Compound; System; Functional; Remark; Result
the aqueous cleavage of the Si-Si bond of Si(SiH3)2(OH)-SiH3 (a cluster model of silicon) by HF2⁻; 6 further explicit waters, etchant at 1 mol/L, associative path; ωB97M-V/C-PCM//B3LYP-D4; this method missed its lab check; "relative Gibbs energy of the pre-reactive complex (25 °C, separated reactants as zero) 17.2 kJ mol⁻¹; first transition-state free energy referenced to the reactants at infinite separation (silicon–fluorine bond formation, 25 °C) 61.6 kJ mol⁻¹; ΔG of the adduct intermediate with respect to the separate reactants at 25 °C 49.6 kJ mol⁻¹; TS2 free energy referenced to the infinitely separated reactants (Si–Si bond rupture and H transfer, 25 °C) 81.5 kJ mol⁻¹; free energy of the product complex with respect to the isolated reactants at 25 °C -86.9 kJ mol⁻¹"
reaction of H3PO4 with SiF3–OSiH3 (model compound for SiO2) that cleaves the Si–O linkage in aqueous solution; associative pathway, 3 additional explicit waters, etchant concentration 1 mol/L; LC-ωPBE-D3(BJ)/SMD//B3LYP-D4; this method missed its lab check; "relative Gibbs energy of the pre-reactive complex (25 °C, separated reactants as zero) 29.3 kJ mol⁻¹; free-energy difference at 25 °C (first intermediate, an adduct, minus separated reactants) 14.6 kJ mol⁻¹; ΔG‡(TS2) with respect to the separated reactants for Si–O bond formation at 25 °C 26.6 kJ mol⁻¹; relative Gibbs energy of the adduct INT2 (25 °C, separated reactants as zero) 12.0 kJ mol⁻¹; G_rel of the 3rd intermediate (adduct, T = 25 °C, zero at isolated reactants) 18.2 kJ mol⁻¹; ΔG(separated reactants → TS4) at 25 °C (H transfer with Si–O bond breaking) 48.5 kJ mol⁻¹"
rupture of the silicon–carbon bond of the low-k organosilicate model compound Si(CH3)2(OH)-CH3 by HF in an aqueous medium; reactants plus 3 explicit H2O, etchant conc. 1 M, dissociative mechanism; r²SCAN-D4/SMD//B3LYP-D4; this method missed its lab check; "relative Gibbs energy of the pre-reactive complex (25 °C, separated reactants as zero) 17.6 kJ mol⁻¹; Gibbs energy of the first transition state relative to the separated reactants (Si-C breaks and H transfer, 25 °C) 143.1 kJ/mol; G_INT − ΣG(isolated reactants) at 25 °C for the bond-broken intermediate with the vacated site unoccupied 107.2 kJ mol⁻¹; ΔG‡(TS2) with respect to the separated reactants for Si–F bond formation at 25 °C 131.8 kJ mol⁻¹; free energy of the product complex with respect to the isolated reactants at 25 °C -103.0 kJ mol⁻¹"
Ge–Cl cleavage reaction of Ge(OH)3-Cl with OH⁻ in water; associative pathway, 3 additional explicit waters, etchant concentration 1 mol/L; PBE0-D3(BJ)/SMD//B3LYP-D4; this method missed its lab check; "relative Gibbs energy of the pre-reactive complex (25 °C, separated reactants as zero) -26.6 kJ mol⁻¹; free-energy difference at 25 °C (first intermediate, an adduct, minus separated reactants) 8.4 kJ mol⁻¹; relative Gibbs energy of the adduct INT2 (25 °C, separated reactants as zero) 12.7 kJ mol⁻¹; free energy of the product complex with respect to the isolated reactants at 25 °C -78.2 kJ mol⁻¹"
the aqueous cleavage of the Ge-Si bond of GeH(SiH3)(OH)-SiH3 (a cluster model of SiGe) by water; 3 further explicit waters, in pure water, direct path with no adduct; ωB97M-V/SMD//B3LYP-D4; this method missed its lab check; "relative Gibbs energy of the pre-reactive complex (25 °C, separated reactants as zero) 13.8 kJ mol⁻¹; Gibbs free energy of the transition state (Ge–O formation, Ge–Si cleavage and H transfer) relative to the separated reactants at 25 °C 166.6 kJ mol⁻¹; free energy of the product complex with respect to the isolated reactants at 25 °C -5.3 kJ mol⁻¹"
aqueous reaction of HCl with SiF3–NHSiH3 (a molecular model of silicon nitride) to cleave the Si–N linkage; reactants plus 3 explicit H2O, preformed etchant complex conc. 1 M, associative mechanism; LC-ωPBE-D3(BJ)/SMD//B3LYP-D4; this method missed its lab check; "relative Gibbs energy of the pre-reactive complex (25 °C, separated reactants as zero) 24.1 kJ mol⁻¹; first transition-state free energy referenced to the reactants at infinite separation (silicon–oxygen bond formation, 25 °C) 40.0 kJ mol⁻¹; free-energy difference at 25 °C (first intermediate, an adduct, minus separated reactants) 31.1 kJ mol⁻¹; G(TS2, 2 H transfers) − G(separated reactants) at 25 °C 32.9 kJ mol⁻¹; relative Gibbs energy of the adduct INT2 (25 °C, separated reactants as zero) -15.0 kJ mol⁻¹; Gibbs energy of the third transition state relative to the separated reactants (Si-Cl forms and Si-N breaks, 25 °C) 47.7 kJ/mol"
aqueous GeH(GeH3)2-H + HF2⁻ reaction (Ge–H scission in a cluster model of Ge); 4 extra explicit H2O, [etchant] = 1 M, direct route, no adduct; ωB97M-V/SMD//B3LYP-D4; this method missed its lab check; "relative Gibbs energy of the pre-reactive complex (25 °C, separated reactants as zero) 25.9 kJ mol⁻¹; Gibbs energy of activation Δ‡G from separated reactants (germanium–fluorine bond formation, germanium–hydrogen bond cleavage and hydrogen transfer, T = 25 °C) 133.0 kJ mol⁻¹; free energy of the product complex with respect to the isolated reactants at 25 °C 17.1 kJ mol⁻¹"
In-As cleavage by aqueous acetic acid in an In(OH)2(H2O)-AsH2 cluster representing InAs; 3 additional explicit waters, etchant concentration 1 mol/L, via initial coordination of the entering group to the metal; LC-ωPBE-D3(BJ)/SMD//B3LYP-D4; "this method missed its lab check; includes the metal's uptake of water; the metal may hold too few waters"; "relative Gibbs energy of the pre-reactive complex (25 °C, separated reactants as zero) -14.9 kJ mol⁻¹; first transition-state free energy referenced to the reactants at infinite separation (indium–oxygen bond formation, 25 °C) -1.8 kJ mol⁻¹; Gibbs energy change at 25 °C from the separated reactants to the first intermediate (bond uncleaved, metal bearing a new group other than water) -31.0 kJ mol⁻¹; Gibbs free energy ΔG at 25 °C of the second transition state, in which the In–O bond forms and hydrogen is transferred, referenced to infinitely separated reactants 43.6 kJ mol⁻¹; ΔG(IM2) relative to isolated reactants (bond unbroken, new metal-bound group other than H₂O, T = 25 °C) -5.6 kJ mol⁻¹; ΔG‡ for In-O bond cleavage via TS3 measured from the separated reactants at 25 °C 22.8 kJ mol⁻¹"
aqueous cleavage of the Si-N bond of SiCl(OH)2-NHSiH3 (a cluster model of nitride with leftover Cl) by H3PO4; associative pathway, 3 additional explicit waters, etchant concentration 1 mol/L; r²SCAN-D4/SMD//B3LYP-D4; this method missed its lab check; "relative Gibbs energy of the pre-reactive complex (25 °C, separated reactants as zero) 10.5 kJ mol⁻¹; first transition-state free energy referenced to the reactants at infinite separation (silicon–oxygen bond formation, 25 °C) 38.5 kJ mol⁻¹; free-energy difference at 25 °C (first intermediate, an adduct, minus separated reactants) 8.7 kJ mol⁻¹; G(TS2, 2 H transfers) − G(separated reactants) at 25 °C 13.9 kJ mol⁻¹; relative Gibbs energy of the adduct INT2 (25 °C, separated reactants as zero) -0.1 kJ mol⁻¹; ΔG‡ for Si-N bond cleavage via TS3 measured from the separated reactants at 25 °C 16.8 kJ mol⁻¹"
water-mediated B–F bond cleavage in aqueous [B(OH)F2–F]⁻; 3 further explicit waters, in pure water, dissociative path; DLPNO-CCSD(T)/CBS//B3LYP-D4 plus ωB97M-V/SMD solvation; this method missed its lab check; "relative Gibbs energy of the pre-reactive complex (25 °C, separated reactants as zero) 17.6 kJ mol⁻¹; G_INT − ΣG(isolated reactants) at 25 °C for the bond-broken intermediate with the vacated site unoccupied 86.6 kJ mol⁻¹; free energy of the product complex with respect to the isolated reactants at 25 °C 44.0 kJ mol⁻¹"
water attack on a Si(OH)3-CH2CH2SiH3 cluster representing SiC or SiCO with Si–C bond rupture in aqueous medium; +3 explicit H2O, pure H2O, direct, no adduct; PBE0-D3(BJ)/SMD//B3LYP-D4; this method missed its lab check; "relative Gibbs energy of the pre-reactive complex (25 °C, separated reactants as zero) 12.2 kJ mol⁻¹; Gibbs energy of the transition state relative to the separated reactants (Si-O forms, Si-C breaks and 4 H transfers, 25 °C) 197.2 kJ/mol; free energy of the product complex with respect to the isolated reactants at 25 °C -74.6 kJ mol⁻¹"
oxidation by aqueous H2O2 of the Si–Si bond in silicon modeled as a SiH2(OH)–SiH(SiH3)2 cluster; explicit solvation by 3 extra waters, 1 molar etchant, oxidation in more than one elementary step; r²SCAN-D4/SMD//B3LYP-D4; this method missed its lab check; "relative Gibbs energy of the pre-reactive complex (25 °C, separated reactants as zero) 20.0 kJ mol⁻¹; free-energy difference at 25 °C (first intermediate, an adduct, minus separated reactants) 54.2 kJ mol⁻¹; G(TS2, 2 H transfers) − G(separated reactants) at 25 °C 56.7 kJ mol⁻¹; relative Gibbs energy of the adduct INT2 (25 °C, separated reactants as zero) 38.3 kJ mol⁻¹; Gibbs energy of the third transition state relative to the separated reactants (Si-O forms, Si-Si breaks, O-O breaks and H transfer, 25 °C) 41.7 kJ/mol; free energy of the product complex with respect to the isolated reactants at 25 °C -486.4 kJ mol⁻¹"
rupture of the silicon–carbon bond of the low-k organosilicate model compound SiF3-CH3 by HF in an aqueous medium; no further explicit waters, etchant at 1 mol/L, direct path with no adduct; LC-ωPBE-D3(BJ)/SMD//B3LYP-D4; this method missed its lab check; "relative Gibbs energy of the pre-reactive complex (25 °C, separated reactants as zero) 22.9 kJ mol⁻¹; Gibbs energy of the transition state relative to the separated reactants (Si-F forms, Si-C breaks and H transfer, 25 °C) 165.3 kJ/mol; free energy of the product complex with respect to the isolated reactants at 25 °C -63.9 kJ mol⁻¹"
the aqueous cleavage of the Si-N bond of Si(OH)3-NHSiH3 (a cluster model of silicon nitride) by water (helped by NH4⁺); 3 further explicit waters, etchant at 1 mol/L, associative path; PBE0-D3(BJ)/SMD//B3LYP-D4; this method missed its lab check; "relative Gibbs energy of the pre-reactive complex (25 °C, separated reactants as zero) 15.0 kJ mol⁻¹; Gibbs free energy of the first transition state (Si-O bond formation and H transfer) relative to the separated reactants at 25 °C 66.9 kJ mol⁻¹; free-energy difference at 25 °C (first intermediate, an adduct, minus separated reactants) 60.7 kJ mol⁻¹; G(TS2, 2 H transfers) − G(separated reactants) at 25 °C 57.2 kJ mol⁻¹; relative Gibbs energy of the adduct INT2 (25 °C, separated reactants as zero) 28.1 kJ mol⁻¹; ΔG‡ for Si-N bond cleavage via TS3 measured from the separated reactants at 25 °C 35.8 kJ mol⁻¹"
H3PO4-assisted hydrolysis of the Si–N bond in the silicon nitride cluster model Si(NH2)(OH)2-NHSiH3 in aqueous solution; associative pathway, 3 additional explicit waters, etchant concentration 1 mol/L; ωB97M-V/SMD//B3LYP-D4; this method missed its lab check; "relative Gibbs energy of the pre-reactive complex (25 °C, separated reactants as zero) -13.5 kJ mol⁻¹; first transition-state free energy referenced to the reactants at infinite separation (silicon–oxygen bond formation, 25 °C) 15.7 kJ mol⁻¹; free-energy difference at 25 °C (first intermediate, an adduct, minus separated reactants) -6.3 kJ mol⁻¹; relative free energy of the second transition structure (H transfer) at 25 °C, with the sum of the isolated reactants set to zero 6.1 kJ mol⁻¹; relative Gibbs energy of the adduct INT2 (25 °C, separated reactants as zero) 1.9 kJ mol⁻¹; G_rel of the 3rd TS (H transfer, T = 25 °C, zero at separated reactants) 7.1 kJ mol⁻¹"
the aqueous oxidation of the Si-Si bond of Si(OH)F-Si on an edge of a ten-atom cage cut from silicon and capped with H, as on a (100) face (a cluster model of silicon) by H2O2; 3 further explicit waters, etchant at 1 mol/L, multistep oxidation; r²SCAN-D4/SMD//B3LYP-D4; this method missed its lab check; "relative Gibbs energy of the pre-reactive complex (25 °C, separated reactants as zero) 16.3 kJ mol⁻¹; ΔG of the adduct intermediate with respect to the separate reactants at 25 °C 35.6 kJ mol⁻¹; Gibbs energy at 25 °C of the second activated complex (formation of Si–O, scission of Si–Si and O–O, transfer of hydrogen) taking the separated reactants as zero 30.4 kJ mol⁻¹; free energy of the product complex with respect to the isolated reactants at 25 °C -501.6 kJ mol⁻¹"